Pb2HfF8 (001) [C2/m] | r²SCAN | surface energy γ 0.17 J m⁻²
La2Mg2GeO7 [P-421m] | an estimate of Ce³⁺'s light (r2SCAN+U ΔSCF and a learned potential's force constants) | estimated Stokes shift for trivalent cerium 0.41 eV | predicted full width at half maximum of each of the two Ce³⁺ emission sub-bands at room temperature 261 meV
YGe64 [P-43m], C interstitial defect (C_{i}) | r²SCAN | change in cell volume induced by one extra carbon atom 3.3 Å³ | net cell magnetic moment change ΔM for one added C atom 0.00 μ_B
langbeinite-type Ba2Zr2Si3O12 | r²SCAN | heat of formation -3.36 eV per atom